DFT results

ScIn2N3 (Imm2) | PBEsol | theoretical electronic band gap: 1.09 eV
Sb2Se2Te (R-3m), [0001] axis strained uniaxially by -1% | mTASK | theoretical electronic band gap: 0.60 eV
scheelite-type SrMoO4 (I41/a), +4.5% biaxial strain in the (100) plane | r²SCAN | lowest ω_opt(Γ) (< 0 if imaginary): 89.80 cm-1 | ε∞ (isotropic average): 3.345 | isotropically averaged refractive index n(λ → ∞): 1.829; vs observed: unstrained SrMoO4 (I41/a): refractive index = 1.91 (at 589 nm)
BaVBiO6 (P312) | PBEsol | atomic volume: 15.5 Å³/atom
Ca2NI (P63/mmc), +3% (10-10) biaxial strain, out-of-plane dimension fixed | mBEEF | theoretical electronic band gap: 2.77 eV
MgZnS2 (Pmc21) | LDA | atomic volume: 20.5 Å³/atom
LiCuInAlSe4 (I-4) | rSCAN | hole effective mass (harmonic mean over directions): 0.697 m0
ordered In1.5Ga0.5NAs (Cm), +1% (010) biaxial strain | PET-MAD-S 1.6+D3(BJ) (machine-learned potential) | lowest ω_opt(Γ) (< 0 if imaginary): 55.07 cm-1